| compound | space group | case | theory | work function φ [eV] |
|---|---|---|---|---|
| (100)-oriented tetragonal AlTiZrSc surface | #129 | film thickness 4.2 Å | PBEsol | 3.44 |
| Au₂MnMg | - | slab model of the (110) surface, ~9 Å thick, outermost Mg replaced by Cd | N12 | 4.08 |
| Ga₂Ag₂MgSr | - | slab model of the (101̄0) surface, around 12 Å in thickness | vdW-DF3-opt1 | 4.36 |
| Ag2RhCl6 | R-3 | sheet, 2 layers | r²SCAN+D3(BJ) | 7.00 |
| (100)-oriented tetragonal In₅Cu surface | #140 | film thickness 10.4 Å | PBEsol | 4.05 |
| (112̄0)-oriented trigonal Al₃NbTi₂ surface | #164 | film thickness 9.0 Å | r2SCAN | 4.41 |
| tetragonal titanium monotelluride | #129 | two-dimensional (2D) nanosheet, 2 ML | LDA | 4.01 |
| (110)-oriented orthorhombic NiPdSr₂As₄ surface | #38 | film thickness 7.8 Å | HSE06 | 3.71 |